Task: estimate the MS0 result for Lu substituting for Sc in Sc2PtPd (P4/mmm) (1 in 16).
Answer: DOS near E_F (about ±0.4 eV) 0.557 states/eV per atom